Computed values

Calculations on orthorhombic FeAl$_3$ intermetallic [No. 63] with r²SCAN yield a shear modulus of 82.9 GPa, a Young's modulus of elasticity of 200 GPa, a Poisson's coefficient ν of 0.20, a mass per unit volume of 4.04 g/cm³, an incompressibility K of 109 GPa and a universal anisotropy index A^U of 0.55. When FeAl3 (C2/m) is measured, the Young's modulus is 130 GPa and the density is 3.896 g/cm³.
With r²SCAN, we obtain for In3Ga4Sn [Pmmn] a bandwidth of hyperbolic dispersion of 0.00 eV and a mean imaginary part of the interband dielectric function from 800 to 2500 nm of 103.
Calculations on MnNi2Al5 [I4/mmm] with r²SCAN yield a real relative permittivity (n² − k²) at 633 nm of -3.0 and an Im(ε) at 633 nm of 25.
Calculations on NiPdAs [P-62m] with r²SCAN yield a maximum ρλ over the transport axes of 13.3 ×10⁻¹⁶ Ω m².
Calculations on triclinic C$_{14}$H$_{16}$CoN$_6$O$_4$S$_2$ [No. 2] with r2SCAN+rVV10 yield an electron occupation of the 2p subshell per nitrogen atom of 3.7, a centre of gravity of the occupied N 2p states with respect to the top of the valence band of -5.23 eV, an electron occupation of the 1s subshell per hydrogen atom of 0.5, a centre of gravity of the occupied H 1s states with respect to the top of the valence band of -7.45 eV, an electron occupation of the 3p subshell per sulfur atom of 4.3 and a centre of gravity of the occupied S 3p states with respect to the top of the valence band of -2.68 eV.
With r²SCAN, we obtain for rhombohedral magnesium palladium phosphide (MgPd$_6$P) [No. 148] a plasma energy of 4.91 eV, a root-mean-square Fermi velocity of 5.59 ×10⁵ m/s, a ρ$_{0λ}$ product of 12.2 ×10⁻¹⁶ Ω m², a smallest principal plasma frequency of 4.84 eV, a highest plasma frequency ω$_p$ in any direction of 5.04 eV and a resistivity scaling figure of merit ρλ for the best axis of 12.1 ×10⁻¹⁶ Ω m².
Calculations on monoclinic Cs$_2$PuI$_2$Br$_4$ [No. 12] with r2SCAN+U yield an abs(m$_{spin}$) on Pu (SOC) of 3.88 μ_B.
With r²SCAN, we obtain for monoclinic Ag$_2$Au$_3$In$_2$ intermetallic [No. 12] a minimum gold–indium bond distance d$_{min}$ of 2.88 Å and a minimum silver–gold bond distance d$_{min}$ of 2.91 Å.
Calculations on tetragonal tantalum cobalt silicide (Ta$_4$CoSi) [No. 97] with r²SCAN yield an average QTAIM atomic volume of Ta of 15.9 Å³, an average QTAIM atomic volume of Co of 14.4 Å³ and an average QTAIM atomic volume of Si of 16.1 Å³.
Calculations on monoclinic calcium gallium germanide (Ca$_5$Ga$_2$Ge$_5$) [No. 12] with r²SCAN yield a bare Drude plasma energy of 2.69 eV, a smallest eigenvalue of the unscreened plasma frequency tensor of 1.29 eV, a ħω of the lowest plasmon of 13.57 eV, a solar-weighted absorptance of an optically thick sample of 48 %, a visible light transmittance of a 10 nm film of 23 % and a bandwidth of hyperbolic dispersion of 0.41 eV.
With r²SCAN, we obtain for orthorhombic Rb$_5$VO$_4$F$_2$ [No. 38] an energy above the hull (EAH) of 38 meV per atom, a cohesive energy (E$_{coh}$) of 4.28 eV/atom and a mass per unit volume of 3.73 g/cm³.
Calculations on LiCrS2 [P-3m1] with r²SCAN yield a hydrostatic pressure coefficient of the energy gap of -0.9 meV/GPa, a calculated dE_g/d ln V of 0.06 eV, a calculated V(∂E$_g$^dir/∂V) of 3.43 eV, a volume dependence of the magnetic moment, ∂ln m/∂ln V of 0.28 and an incompressibility K of 64.7 GPa.
Calculations on Tutton salt Tl$_2$Zn(SeO$_4$)$_2$·6H$_2$O with r2SCAN + SOC yield a valence-band spin splitting of 0.00 meV, an α (VB spin splitting) of 0.00 eV Å, a CB spin splitting of 0.00 meV and a spin-splitting parameter α of the conduction band of 0.00 eV Å.
With r²SCAN, we obtain for YMgIn2 [P4/mmm] an ε$_2$ at 0.5 eV excluding the intraband (Drude) term of 22, an ε$_2$ at 0.75 eV excluding the intraband (Drude) term of 21, an ε$_2$ at 1 eV excluding the intraband (Drude) term of 18, an ε$_2$ at 1.25 eV excluding the intraband (Drude) term of 21, an ε$_2$ at 1.5 eV excluding the intraband (Drude) term of 34 and an ε$_2$ at 2 eV excluding the intraband (Drude) term of 34.
Calculations on Cs2In4O7 [P-31m] with HSE yield a calculated smallest direct band-gap energy E$_g$,dir of 3.12 eV and a calculated E$_g$^SOC of 3.02 eV.
With r2SCAN+rVV10, we obtain for cubic Cs$_4$SnGe$_3$Cl$_{12}$ [No. 229] an electron effective mass of 0.31 m_e.
With r²SCAN, we obtain for BaMgAsF [P4/nmm] an electron occupation of the 5p subshell per barium atom of 6.0, a centre of gravity of the occupied Ba 5p states with respect to the top of the valence band of -12.72 eV, an electron occupation of the 4s subshell per arsenic atom of 1.8, a centre of gravity of the occupied As 4s states with respect to the top of the valence band of -9.52 eV, an electron occupation of the 4p subshell per arsenic atom of 4.9 and a centre of gravity of the occupied As 4p states with respect to the top of the valence band of -1.35 eV.
With r²SCAN, we obtain for tetragonal Hf$_5$MoZn$_4$ intermetallic [No. 123] an average Hf Bader charge of 1.09 e, an average Mo Bader charge of -1.25 e and an average Zn Bader charge of -1.05 e.
With r²SCAN, we obtain for hexagonal Mg$_2$PtAl$_3$ intermetallic [No. 194] a maximum ρλ over the transport axes of 17.0 ×10⁻¹⁶ Ω m².
With r²SCAN, we obtain for monoclinic Al$_2$Ge$_2$O$_7$ [No. 14] an average QTAIM atomic volume of Al of 3.5 Å³, an average QTAIM atomic volume of Ge of 7.2 Å³ and an average QTAIM atomic volume of O of 14.8 Å³.
With r²SCAN, we obtain for Ti3N [R-3c] an EFG V$_{zz}$ (Ti) of -5.90 ×10²¹ V/m², an asymmetry parameter of the electric field gradient at Ti of 0.20, an absolute value of the nuclear quadrupole coupling constant of titanium of 35.3 MHz, a position of the highest-frequency peak in the titanium NQR spectrum of 7.53 MHz, an EFG V$_{zz}$ (N) of -0.31 ×10²¹ V/m² and an asymmetry parameter of the electric field gradient at N of 0.00.
Calculations on monoclinic Sc$_4$SnAsSe$_2$ [No. 10] with r²SCAN yield a maximum ρλ over the transport axes of 23.9 ×10⁻¹⁶ Ω m².
Calculations on cubic rubidium nickel fluoride (RbNi$_2$F$_6$) [No. 227] with r2SCAN+U yield an ε$_2$ at 0.5 eV excluding the intraband (Drude) term of 12, an ε$_2$ at 0.75 eV excluding the intraband (Drude) term of 3.5, an ε$_2$ at 1 eV excluding the intraband (Drude) term of 1.8, an ε$_2$ at 1.25 eV excluding the intraband (Drude) term of 0.40, an ε$_2$ at 1.5 eV excluding the intraband (Drude) term of 0.07 and an ε$_2$ at 2 eV excluding the intraband (Drude) term of 0.32.
Calculations on orthorhombic TiAl intermetallic [No. 51] with r²SCAN yield an electron occupation of the 3d subshell per titanium atom of 3.0, an occupied Ti 3d band centre relative to E$_F$ of -1.62 eV, an electron occupation of the 3p subshell per aluminum atom of 2.4 and an occupied Al 3p band centre relative to E$_F$ of -3.24 eV.
Calculations on trigonal sodium lead magnesium chloride (NaPbMgCl$_6$) [No. 163] with r2SCAN+rVV10 shifted to the HSE06 gap yield an ordinary refractive index at 589 nm of 2.41 and a refractive index along the c axis at 589 nm of 2.17.
With r²SCAN, we obtain for monoclinic C$_{14}$H$_{18}$Br$_2$N$_2$O$_2$ [No. 14] a r2SCAN gap without SOC of 2.95 eV.
Calculations on Sc4Ni2In5 [P2/m] with r²SCAN yield an electron occupation of the 5p subshell per indium atom of 2.3 and an occupied In 5p band centre relative to E$_F$ of -2.72 eV.
Calculations on triclinic CuSeO$_3$ [No. 2] with r²SCAN yield a density of states effective mass for electrons of 9.5 m_e, an electron effective density of states (Nc) at 300 K of 7.4e+20 per cm³, a spacing of the two lowest conduction bands in the spin channel of the CBM of 0.16 eV, a m$_h$* of 22 m_e, a m*$_{DOS}$,h of 13 m_e and an effective valence band density of states (300 K) of 1.1e+21 per cm³.
Calculations on orthorhombic Sc$_2$Ga$_3$ intermetallic [No. 63] with r²SCAN yield an electron occupation of the 3d subshell per scandium atom of 1.9, an occupied Sc 3d band centre relative to E$_F$ of -1.71 eV, an electron occupation of the 4s subshell per gallium atom of 1.0, an occupied Ga 4s band centre relative to E$_F$ of -7.22 eV, an electron occupation of the 4p subshell per gallium atom of 2.4 and an occupied Ga 4p band centre relative to E$_F$ of -3.28 eV.
Calculations on trigonal Hf$_3$GeCN [No. 164] with r²SCAN yield an EFG V$_{zz}$ (Ge) of -18.6 ×10²¹ V/m², an asymmetry parameter of the electric field gradient at Ge of 0.00, an absolute value of the nuclear quadrupole coupling constant of germanium of 88.2 MHz, a position of the highest-frequency peak in the germanium NQR spectrum of 14.7 MHz, an EFG V$_{zz}$ (C) of 0.46 ×10²¹ V/m² and an asymmetry parameter of the electric field gradient at C of 0.00.
Calculations on orthorhombic V$_6$W$_5$Ru intermetallic [No. 71] with r²SCAN yield a reflectance at 450 nm of 55 %, a reflectance at 550 nm of 58 %, a reflectance at 633 nm of 60 % and a reflectance at 650 nm of 61 %.
With r²SCAN, we obtain for Ag2Au3Al [Cmmm] a 400–700 nm absorption cross section per volume of a sphere in water in the small-particle limit of 24 μm²/μm³ and a 700–1350 nm absorption cross section per volume of a sphere in water in the small-particle limit of 1.7 μm²/μm³.